DFT results

Calculations on Ba2PdCuZn6 in Fm-3m with r2SCAN yield a mean Bader charge (Ba) of 1.17 e, a mean Bader charge (Pd) of -1.02 e, a mean Bader charge (Cu) of -0.59 e and a mean Bader charge (Zn) of -0.12 e.
Calculations on PrAgOSe in P4/nmm with r2SCAN yield a mean Bader charge (Ag) of 0.25 e, a mean Bader charge (Pr) of 2.12 e, a mean Bader charge (O) of -1.39 e and a mean Bader charge (Se) of -0.98 e.